Crystal  Symmetry  Case  Theory  Lowest optical phonon at the zone centre (negative if imaginary) [cm⁻¹]
SnO2  Pbcn  on the lattice of TiO2  r2SCAN  77.79
beta-cuprous chloride  -  uniaxial strain ∥ [1-100]: +2%, transverse dimensions constant  PBE  35.44